Calculated properties

formula & space group & case & method & remark & result \\
\hline
reaction MoCp2* + H* → Mo(Cp)* + CpH* on Si-terminated tetragonal MoSi2(112) & - & - & rev-vdW-DF2 & this method puts whole depositions too far uphill & Δ$_{r}$E for separately adsorbed species -2.16 eV \\
ZrBe2 & P6/mmm & r2SCAN structure & DFT-r2SCAN & the lattice has imaginary phonons at 295 K in one or more functionals & average Fermi velocity 4.86 ×10⁵ m/s \\